DFT results

tulameenite (FePt₂Cu)
functional: EAM (force field)
remark: not the ground state
volume per atom: 12.8 Å3/atom

O6 Si2 Ti1 (C2)
functional: r2SCAN
orientationally averaged effective hole mass (harmonic average): 2.760 m0

B4 Re1 (Immm), +1.5% biaxial strain in the (010) plane
functional: optB88-vdW
N(E) within ~0.2 eV of E_F: 0.217 states/eV per atom

Co3 Li2 Nb1 O8 (R-3m)
functional: TPSS
computed lowest direct bandgap: 1.011 eV